DFT results

We ran AM05 on CGe₂Si in R3m (remark: doubtful: it includes the strain energy of another functional's geometry) and found that its formation energy from the elements is 0.44 eV atom⁻¹.

When Ta2Ru in C2/m (-1.2% uniaxial strain along [100]) is calculated with optB88-vdW, the density of states within about 0.2 eV of the Fermi energy is 0.716 states/eV per atom.

We ran DFT (PBEsol) on Br₆TlV in F4̄3m (remark: doubtful: the gap is so narrow that the bands may be crossed or inverted) and found that its calculated lowest direct bandgap is 0.126 eV.

When MgY2Zn2Cd2 in P-1 (P-1 order with 29% unlike pairs) is calculated with HSE06 hybrid DFT, the calculated bandgap energy is 0.00 eV.

When Al₅GaInP₇ in R3m (biaxially strained by +2% in the (0001) plane) is calculated with HSE06 hybrid DFT, the calculated lowest direct bandgap is 2.149 eV, the direction-averaged hole mass mh (harmonic mean) is 0.402 mₑ, the strain energy per atom is 9.769 meV atom⁻¹ and the direction-averaged in-plane stress σip (positive for tension) is 3.591 GPa.

When Cu₃Ni₅ in Cmmm is calculated with PBEsol+SOC, the density of states within about 0.2 eV of the Fermi energy is 1.270 states/eV per atom, the largest single-site spin moment (m_max) is 0.429 Bohr magnetons and the largest magnitude of the atomic orbital moment μL is 0.035 Bohr magnetons.

We ran MN12-SX on InAl3P2SbAs in Cm (+1% biaxial strain in the (100) plane) and found that its calculated bandgap energy is 1.30 eV.

We ran r2SCAN meta-GGA on SeY in Fm3̄m (using the YS cell parameters) and found that its bulk modulus is 141 GPa. Experimentally, unstrained SeY (Fm-3m) has a bulk modulus of 82 GPa.